Computed values

In the lab, bulk Ni2B (I4/mcm) shows a band gap of 0 eV (metallic, no gap).
Q: What does DFT-r2SCAN give for the (101) surface of Ni2B (I4/mcm) (6.4 Å film)?
A: The calculated E_gap is 0.00 eV.